First-principles data

We ran LDA (VWN) on the (111) facet of L12 Zn$_{3}$Ti (8.9 Å slab) (remark: doubtful: it includes the strain energy of another functional's geometry) and found that its surface energy is 1.74 J/m².
When the (010) facet of ordered Ga$_{1.5}$Al$_{1.5}$As$_{1.5}$Sb$_{0.5}$Bi [#8] (6.4 Å slab) is calculated with LAK (remark: doubtful: it includes the strain energy of another functional's geometry), the surface energy is 0.53 J/m².
We ran SevenNet-0 (machine-learned potential) on the (11$\bar{2}$0) facet of NbTiCN [#160] (7.6 Å slab) and found that its surface energy is 2.40 J/m².
When the (001) facet of CdAg$_{2}$ [#71] (13.5 Å slab) is calculated with SevenNet-l3i5 (machine-learned potential), the surface energy is 0.83 J/m².
We ran DFT (PBE) on the (111) facet of Ni [#225] (4.0 Å slab) (remark: doubtful: it includes the strain energy of another functional's geometry) and found that its surface energy is 1.90 J/m². In experiments on Ni (Fm-3m), the mean surface energy is 2.28 J/m² (crystal-vapor).
When the (100) facet of PdPtSi$_{2}$ [#31] (5.3 Å slab) is calculated with DFT (PBE) (remark: doubtful: it includes the strain energy of another functional's geometry), the surface energy is 1.56 J/m².
When the (110) facet of ordered Hf$_{0.5}$Zr$_{0.5}$N [#123] (4.6 Å slab) is calculated with SevenNet-0 (machine-learned potential), the surface energy is 1.12 J/m².
When the (100) facet of CoF$_{2}$ [#136] (11.5 Å slab) is calculated with CHGNet 0.3.0 (machine-learned potential), the surface energy is 0.39 J/m².
When the (110) facet of rock-salt TiN [#225] (4.5 Å slab) is calculated with DFT (PBE), the surface energy is 2.79 J/m².
We ran r2SCAN meta-GGA on the (100) facet of AlBP$_{2}$ [#12] (17.7 Å slab) and found that its surface energy is 0.85 J/m².
When the (0001) facet of CuAu$_{2}$ [#164] (6.6 Å slab) is calculated with PET-OMat-S (machine-learned potential), the surface energy is 0.64 J/m².
When the (0001) surface of A-type Lu2O3 [P-3m1] (11.4 Å film) is calculated with vdW-DF-C09, the surface energy is 1.15 J/m².